Computed values

According to r2SCAN with spin-orbit coupling, K1 P1 Sn1 [P3m1] has a spin splitting at the valence edge in r2SCAN of 7 meV, a Rashba coefficient of the valence edge in r2SCAN of 0.09 eV Å, a share of the valence edge's spins on one axis in r2SCAN of 50 %, a spin splitting at the conduction edge in r2SCAN of 52 meV and a valley splitting of the valence edge in r2SCAN of 0.000 meV.
At the r2SCAN meta-GGA level, Cd2 Mg1 Mo1 O6 [R3] shows a volume of 12 Å³ per atom.